Calculated properties

compound; case; theory; remark; result
hydroxylated (101) face of α-cristobalite (SiO2) bearing 4.9 Q³ silanols per nm²; "etch step (*O)GeF3 + HF(g) → *OH + GeF4(g) (HF breaking the last Ge-O back bond; once the site has reacted with 2 HF; Ge in place of the reacting Si atom; the site also has a dative bond to *OH), computational cell spanning 1.63 nm² in the surface plane"; r²SCAN+rVV10; "the reference surface relaxed to a lower form; the saddle covers only part of the step; charges from the smooth valence density"; "Bader charge of the reacting Ge atom at the transition state 2.71 e; Bader charge of the reacting F atom at the transition state -0.75 e; Bader charge of the reacting H atom at the transition state 0.71 e"
β-Si3N4(0001) with 6.0 NH2 and 6.0 NH per nm²; "etch step (*N)2(*NH)Ge(NH2) + HF(g) → (*N)2(*NH)GeF + NH3(g) (HF replacing NH2; Ge in place of the reacting Si atom), 1.50 nm² cell"; r²SCAN+rVV10; "the saddle covers only a later part of the step; charges from the smooth valence density"; "Bader charge of the reacting Ge atom at the transition state 2.26 e; Bader charge of the reacting N atom at the transition state -1.26 e; Bader charge of the reacting F atom at the transition state -0.76 e; Bader charge of the reacting H atom at the transition state 0.42 e"